DFT results

crystal, case, functional, remark, "energy change on moving the atom from the ninth to the fourth layer, between dimer rows [eV]"
clean Si(001)-(2×1) with a top layer of As, "neutral S atom on Si's site, 2.36 nm² supercell", rev-vdW-DF2//r2SCAN+rVV10, r2SCAN+rVV10 missed its lab check; may include the trapping of the dopant's carrier; the dopant has lost some of that site's bonds, 0.12